crystal, symmetry, case, functional, remark, result
Σ5 symmetric tilt grain boundary in fcc Ir with boundary plane (210) and tilt axis [001], -, "uniaxial strain normal to the GB at 0 K (transverse lattice clamped), 30-site bicrystal supercell, 3.9 Å minimum lateral extent, 13 Å between boundaries", RPBE, "not checked against measurements; less sure, as a step didn't converge; the boundary gave way in part first, so it may depend much on the loading steps", "change of theoretical tensile strength versus perfect crystal, same pulling direction, smallest cell -35.3 %"
Cl* on Si/Ti-terminated Ti₅Si₃(0001), -, "Cl areal density 2.1 nm⁻², minimum-energy site", rev-vdW-DF2, -, wavenumber ν̃ of the lowest of three localised chlorine vibrations in a static lattice 181 cm^-1; middle of the three vibrational frequencies of Cl (host atoms fixed) 182 cm^-1; largest of the three chlorine vibration frequencies in the rigid-lattice approximation 217 cm^-1
amorphous In-Ga-Zn oxide (In:Ga:Zn = 3:2:1), -, "Ga atom (bonded to 4 O; 3.96 Å from the defect) at interstitial H (charge -1; as H on metal; nearest metals Ga at 1.6 Å, In at 2.3 Å, Zn at 2.7 Å, In at 2.8 Å and In at 3.3 Å)", DFT-r2SCAN, "not checked against measurements; a learned potential made the glass; usually not the lowest form at this charge; without the cell's charged background, about 0.2 eV higher per unit of positive charge; with the core hole its sign may differ", initial-state chemical shift of the Ga 1s binding energy from its mean in the defect-free film -0.16 eV; initial-state ΔBE(Ga 1s) vs. the same atom without the defect -0.19 eV
unpassivated diamond (100) 2×1 with symmetric dimers, -, "Cl atom (bonded to Hf; Cl-Hf 2.35 Å) of intact adsorbed HfCl4, adsorbed at a surface density of 0.99 × 10¹⁴ per cm²", r2SCAN on r2SCAN+rVV10 geometries, a lower magnetic state wasn't used, Q_Bader of Cl (ground state) -0.61 e; q_Bader(Cl) with the core hole (hole charge included) 0.10 e; Bader electrons gained by the adsorbate upon core-hole creation (overestimates the charge transfer) 0.29
a-InGaO (In:Ga = 1:2), -, "O atom (bonded to 1 In and 2 Ga; 3.05 Å from the defect) at an O vacancy holding two H (charge +2; as one H on metal and a hydroxyl; the missing O was bonded to 1 In and 2 Ga; nearest metals Ga at 1.9 Å, In at 2.2 Å, Ga at 2.5 Å, Ga at 2.8 Å and Ga at 3.6 Å)", HSE06 on r2SCAN geometries, such values missed their lab check; a learned potential made the glass, ¹⁷O C_Q 4.99 MHz
NH₃(ad) on a Mo(110) slab preloaded with 2.3 acac ligands per nm², -, "1.75 nm² cell, acac: acetylacetonate", rev-vdW-DF2, the layer has a lower arrangement that the search missed, net atoms-in-molecules (AIM) charge of the adsorbate 0.09 e; adsorption-induced work function change -0.15 eV; largest harmonic frequency of the adsorbed species 3426 cm^-1
cubic MgZn₇Se₈, F4̄3m, "Te(Se) defect, ordered alloy, 16e, Zn×4 at 2.47 Å on average", DD-RSH-CAM, -, sole stable charge state 0.00 e
α-cristobalite SiO₂(101) surface with 4.9 single silanol groups per nm², -, "band of the Si-O stretch of OH bonded to Si (2 modes per cell) at the reacting site before the step O-Ru(EtCp)* + N2H4 → O-Ru(NHNH2)* + EtCpH (earlier: Ru(EtCp)(dmpd) binds at O-H and loses dmpd as Hdmpd; dmpd = 2,4-dimethylpentadienyl), supercell cross-section 1.6 nm²", rev-vdW-DF2, not checked against measurements, IR intensity per cell from the dynamic dipole normal to the surface 100 km/mol
added carbon atom in amorphous Ta₂N, -, "mean across simulation boxes, uncorrected for zero-point motion", DFT-r2SCAN, "not checked against measurements; a most stable site has a host atom moved to another place, and a lower one may have been missed; an unconverged hop may be higher; for H in metallic glasses such barriers are mostly above the measured ones; a learned potential made the glass", diffusion energy barrier 2.74 eV
bare GaN(10-10), -, "ordered monolayer of the thiol C12H10S (R-SH → RS* + H*, R = biphenyl-4-yl, H* on a surface anion), 3.04 molecules per nm², 1 per cell", rev-vdW-DF2, this kind of calculation missed its lab check; such tilts were far too large, tail-group tilt (from surface normal) 49 °
GaP, -, "(O(P)–Si(Ga)) defect complex, charge 0, Cs symmetry, local vibrational mode: the 2nd highest of 6, an asymmetric P-Si-P stretch", DFT-r2SCAN, -, ²⁸Si→³⁰Si isotope shift of the harmonic frequency for the defect's Si atom -9.7 cm^-1
otherwise clean (110)-oriented GaSb surface, -, "reaction PH3(g) + Cl* → PH2* + HCl(g) (exchange with a surface group; the molecule's H atom bonds to the surface group's Cl atom, and the rest of the molecule stays on the surface) at a surface Ga atom, next to an H-covered Sb atom, in-plane cell area 1.58 nm²", r2SCAN+rVV10, the saddle may be that of another motion, zero-point energy correction to the activation energy from the adsorbed state -0.08 eV; ΔE_ZPE of the TS with respect to the separated reactants 0.00 eV
Ru(0001) with one fcc-bound H atom per top-layer Ru atom, -, "C atom (in C12H31MoN4, which has no bond to the surface; bonded to N and 3 C; one of 2 alike) of reacted Mo(NtBu)2(NMe2)2 (turned into C12H31MoN4 (with H from the slab, with no bond to the surface)), adsorbed at a surface density of 0.63 × 10¹⁴ per cm²", RPBE ΔSCF on r2SCAN+rVV10 geometries, "its lab check passed, but had no case like this; other products may be lower; the hole is probably overscreened in this small cell; a charge-transfer final state, so the main line may lie higher", "C 1s binding energy (referenced to the Fermi level, calibrated to one measured line) 286.74 eV"
a-InGaZnO (In:Ga:Zn = 10:1:1), -, "H atom (of a hydroxyl; nearest O at 0.975 and 2.35 Å; its O has In at 2.30 Å (which has 6 O), In at 2.31 Å (6 O)) at interstitial H (charge -1; as a hydroxyl; nearest metals In at 2.7 Å, In at 2.8 Å, Zn at 2.9 Å, In at 3.2 Å and In at 3.3 Å)", HSE06 on r2SCAN geometries, "such values missed their lab check, which had only other elements; a learned potential made the glass; it may ionize in a larger cell; metals trap two of the electrons, and in HSE06 such forms are almost never as stable as charge +1", ²H NMR quadrupolar coupling parameter C_Q 0.282 MHz; asymmetry parameter η of the electric field gradient tensor 0.06
TaC, Fm-3m, "free-standing 0.39 nm thick (111) film, 3 atomic layers, both faces Ta-terminated, 300 K, current along [1-21]", PBEsol on rescaled r2SCAN geometries, not checked against measurements, conductance per unit width in the ballistic limit (Fermi energy shifted by -0.2 eV) 6.44 G₀/nm; conductance per unit width in the ballistic limit (Fermi energy shifted by -0.1 eV) 5.83 G₀/nm; conductance per unit width in the ballistic limit (Fermi energy shifted by +0.1 eV) 5.30 G₀/nm; conductance per unit width in the ballistic limit (Fermi energy shifted by +0.2 eV) 4.54 G₀/nm
"Si(111), with one H on each top Si atom", -, "etch step (*Si)2SiI2 + HI(g) → (*Si)SiI3 + *SiH (HI breaking the Si-Si back bond; once the site has reacted with 1 HI), 1.15 nm² cell", r2SCAN+rVV10, "its k-points omit Γ, so the gap may be too wide", "slab valence band maximum (VBM) including surface states, relative to vacuum, before reaction -5.36 eV; E_LUMO − E_vac of the slab before reaction -3.89 eV"
"I abstraction by adsorbed Al(CH₃CH(CH₂)CH₃)3 from CuI* on Al/Cu-terminated η2-CuAl(001) (lattice axes ordered b < c < a), forming Al(CH₃CH(CH₂)CH₃)3I* and Cu*", -, -, harmonic transition-state theory on rev-vdW-DF2, "this method missed its lab check on barriers; a pose with a barely broken bond is lower; only an estimate, as no saddle converged", "log10(kf/s⁻¹) at 200 °C, per site at unit coverages 5.5; log10(kf/s⁻¹) at 300 °C, per site at unit coverages 6.6; log10(kf/s⁻¹) at 400 °C, per site at unit coverages 7.4"
tetragonal CuAu, P4/mmm, "decohesion between adjacent (100) planes, Strukturbericht L10, cut through an interlayer gap of 2.01 Å, both terminating planes containing Cu and Au", DFT-r2SCAN, -, tensile stress across the cleavage plane when rigidly opened by 0.15 Å 10.3 GPa; tensile stress across the cleavage plane when rigidly opened by 0.3 Å 15.9 GPa; tensile stress across the cleavage plane when rigidly opened by 0.45 Å 18.0 GPa; tensile stress across the cleavage plane when rigidly opened by 0.53 Å 18.3 GPa; tensile stress across the cleavage plane when rigidly opened by 0.6 Å 18.1 GPa; tensile stress across the cleavage plane when rigidly opened by 0.8 Å 16.4 GPa
substitutional niobium on an ruthenium site in a-Ru₅₀Ti₅₀, -, arithmetic mean over sites, DFT-r2SCAN, this method missed its lab check; a learned potential made the glass; only 2 sites gave a value; sites were chosen for an easy hop of the host's atom, "Q − Q_self for the vacancy hop, with Ru as the self-diffusing atom (barrier difference less binding) 0.04 eV"
h-BN, -, "(Al(B)–Si(B)) defect complex, at the measured lattice, charge 0, spin 1/2, about C1 symmetry, nucleus: Si with 3 N at 1.68 to 1.71 Å, part of the defect and with the most spin", PBEsol on HSE06 geometries, the isotropic part lacks core polarization, isotropic HFCC of ²⁹Si -724 MHz; silicon-29 dipolar hyperfine coupling constant (A∥ − A_iso)/2 -55.0 MHz
a-InGaZnO (In:Ga:Zn = 5:1:6), -, "Zn atom (bonded to 4 O; 3.17 Å from the defect) at an O vacancy (charge +2; the missing O was bonded to 2 In and 2 Zn; nearest metals Zn at 2.1 Å, In at 2.2 Å, In at 2.3 Å, Zn at 2.4 Å and Zn at 3.2 Å)", DFT-r2SCAN, "not checked against measurements; a learned potential made the glass; without the cell's charged background, about 0.2 eV higher per unit of positive charge; with the core hole its sign may differ", initial-state chemical shift of the Zn 1s binding energy from its mean in the defect-free film 0.36 eV; initial-state ΔBE(Zn 1s) vs. the same atom without the defect 0.23 eV
O-vacancy defect near the interface between Al₂O₃ and GaN(0001), -, "1.7 Å into the amorphous Al2O3 from interface 2, the N face, (000-1), of GaN against Al2O3, total charge +1, reaction: H in the O vacancy → the vacancy + H on a nearby anion", r2SCAN + transition-state theory with a kT/h prefactor, one path at one site in one model; not checked against measurements, "log10 kf (kf in s⁻¹, ZPE-corrected) at 125 °C -29.1; log10 kf (kf in s⁻¹, ZPE-corrected) at 400 °C -11.7; log10(k_rev/s⁻¹) with zero-point energy correction at 125 °C 7.8; log10(k_rev/s⁻¹) with zero-point energy correction at 400 °C 10.1"
β-Ga2O3 (C2/m) with Re on 8.33% of the Ga sites (3.2×10²¹ cm⁻³), -, "periodic array of neutral dopants, site beside 6 O, at the undoped r2SCAN lattice, no spin-orbit coupling", LAK on r2SCAN geometries, "not checked against measurements; one dopant per cell can't show mixed charge states; dopant states pin the Fermi level, so the carrier count is an estimate", ratio of free-electron concentration to dopant concentration 0.10
monoclinic ZrO₂, -, "Ba(Zr) defect, M_tot = 0 μ_B at q = 0, M_tot = 1 μ_B at q = -1", DFT-HSE06, one charge is never the lowest (negative U), (0/-1) level relative to the valence band maximum 1.76 eV; (0/-1) level's depth below the conduction band minimum 3.53 eV
a Ge dangling bond (backed by three Ge) near the interface of SiO2 on Ge(001), -, "1.1 Å into the Ge from interface 2, total charge 0, reaction: Ge• + H2O → Ge-OH + H", r2SCAN + transition-state theory with a kT/h prefactor, "one path at one site in one model; the released atom ends up bonded, not free; a higher saddle may be missing; not checked against measurements", "log10 kf (kf in s⁻¹, ZPE-corrected) at 125 °C -7.0; log10 kf (kf in s⁻¹, ZPE-corrected) at 400 °C 1.4; log10(k_rev/s⁻¹) with zero-point energy correction at 125 °C 4.9; log10(k_rev/s⁻¹) with zero-point energy correction at 400 °C 8.4"
amorphous Ga2O3, -, "O atom (bonded to 3 Ga; 3.65 Å from the defect) at interstitial H (charge -1; as a hydroxyl; nearest metals Ga at 2.5 Å, Ga at 2.5 Å, Ga at 2.7 Å, Ga at 2.9 Å and Ga at 3.1 Å)", LAK on r2SCAN geometries, such values missed their lab check; a learned potential made the glass; metals trap two of the electrons, ¹⁷O C_Q 5.91 MHz
"reaction SiF₃-OAl(OH)₂(H₂O) + HF₂⁻ (aqueous Si–O cleavage, Al silicate cluster model)", -, "plus 3 explicit H2O, etchant conc. 1 M, proceeding associatively", PBE0-D3(BJ)/SMD//B3LYP-D4, "this method missed its lab check; the change with temperature is unreliable; another path, with a much lower barrier, may be taken instead; the metal has fewer neighbors than in many solids, so may react far more easily than its film; the metal may hold too few waters; forms with a further bridge, which can be much lower, were left out", log10(k_Eyring/s⁻¹) per bond at 80 °C with 1 mol/L etchant 7.2
"InGaZnO₄ (amorphous, surface OH: 6.9 nm⁻²)", -, "band of the bend of OH bonded to two Ga (one mode per cell) at the reacting site after the step O-GaMe2* + H2O → O-GaMe(OH)* + CH4 (earlier: GaMe3 binds at O-H and loses Me as CH4), supercell cross-section 1.2 nm²", DFT-PBEsol, "not checked against measurements; one small patch, and a learned potential made the glass; the product may have lower forms", IR intensity per cell from the dynamic dipole normal to the surface 27 km/mol
substitutional Cu on an W site at the coincidence interface between tetragonal WSi₂(110) and Si-terminated cubic 3C-SiC(111), -, "optimal segregation site, A = 0.71 nm² per solute, coincidence lattice of 4:9 surface meshes, azimuthal rotation 0.2°, SiC strained by -1.7% and -2.5%", DFT-r2SCAN, "an idealized interface, with no sites tried inside the SiC", shortest Cu-Si distance from the solute 2.45 angstrom; shortest Cu-W distance from the solute 3.09 angstrom; shortest Cu-C distance from the solute 3.35 angstrom; Bader partial charge of the Cu impurity atom -0.12 e; copper solute atomic volume from Voronoi analysis 14.4 Å3
bare TiN (100) substrate, -, "C atom (in C9H17N2Zr; bonded to H, 2 C and Zr; one of 5 alike) of the adsorbed product of the step ZrCp(NMe2)3 → Zr(C5H5)(NMe2)2* + NMe2*, adsorbed at a surface density of 0.86 × 10¹⁴ per cm²", PBEsol ΔSCF on r2SCAN+rVV10 geometries, not checked against measurements; the program warned about the relaxation's electronic state; the product may have lower forms, "core-level C 1s binding-energy shift (relative to C bonded to H, 2 C and Zr in gaseous ZrCp(NMe2)3, after adding the adsorbate-free surface's work function) -1.77 eV"
six-coordinate site of α-AlF₃(011̄2), -, "reaction Al* + 3 F* + PMe3(g) → Al vacancy + AlF3(PMe3)(g) at a top Al atom (originally bonded to 6 F), 1.92 nm^2 surface supercell", ωB97M-V//r2SCAN+rVV10, not checked against measurements, ΔE_rxn per atom removed (overall reaction) 3.99 eV
a (110) superlattice of perovskite BaTiO3 and BaZrO3, -, "3 and 1 cation planes in turn, stress-free, space group Pmm2, pseudocubic axes a ≤ b", DFT-PBEsol, the same calculation in PBEsol on the r2SCAN+rVV10 structure missed its lab check, optical dielectric constant ε_opt (E ∥ a) 5.88; relative permittivity at optical frequencies for E ∥ b 5.88; high-frequency relative permittivity parallel to the c axis 5.27